HSE run on Ba4SiCl4 (C2/m, No. 12), (0 0 1) facet, 9.7 Å film finished: surface energy γ = 0.11 J/m²
LDA run on Zn3SeTe2 (P63mc), (10-10) surface, 3.6 Å film (remark: doubtful: it includes the strain energy of another functional's geometry) finished: surface energy γ = 0.42 J/m²
GGA-PBEsol run on WRh4Pt4 (I4/mmm, No. 139), (0 0 1) facet, 5.8 Å film finished: surface energy γ = 2.81 J/m²
r2SCAN+rVV10 run on Y2PdAuAl4 (Amm2, No. 38), (0 1 0) facet, 6.5 Å film finished: surface energy γ = 1.73 J/m²
r2SCAN+SOC run on half-Heusler HfRhAs, (1 1 0) facet, 10.6 Å film finished: surface energy γ = 1.85 J/m²
SevenNet-0 (machine-learned potential) run on TiIn2 (Cmmm), (100) surface, 8.5 Å film finished: surface energy γ = 0.79 J/m²
r²SCAN run on MnCo2Al3 (P4/mmm), (110) surface, 4.0 Å film (remark: doubtful) finished: surface energy γ = 1.99 J/m²
GGA-PBEsol run on Zr2Ni2In (Cmmm), (110) surface, 7.5 Å film finished: surface energy γ = 2.10 J/m²
r²SCAN run on Rb2MnCu2Te4 (C2/m, No. 12), (1 1 0) facet, 7.6 Å film finished: surface energy γ = 0.30 J/m²
LDA run on MgY2Sc (P4/mmm, No. 123), (1 1 0) facet, 12.4 Å film (remark: doubtful: it includes the strain energy of another functional's geometry) finished: surface energy γ = 1.05 J/m²
optB88-vdW run on Sc3SnO (P4/mbm, No. 127), (1 0 0) facet, 12.3 Å film (remark: doubtful: it includes the strain energy of another functional's geometry) finished: surface energy γ = 1.50 J/m²
HSE run on MgSiPAs (Cc), (010) surface, 16.5 Å film finished: surface energy γ = 0.80 J/m²
GGA-PBEsol run on Mg6In2N (Fm-3m, No. 225), (1 1 1) facet, 10.2 Å film finished: surface energy γ = 0.68 J/m²
HISS run on NaBC (P63/mmc, No. 194), (11-20) facet, 5.6 Å film (remark: doubtful: it includes the strain energy of another functional's geometry) finished: surface energy γ = 1.54 J/m²
GGA-PBEsol run on La4Sn2O (I4/mmm, No. 139), (1 0 0) facet, 9.6 Å film finished: surface energy γ = 0.92 J/m²
MACE-MPA-0 (machine-learned potential) run on Mg3PtGa3Ge2 (P-62m, No. 189), (10-10) facet, 11.7 Å film finished: surface energy γ = 0.67 J/m²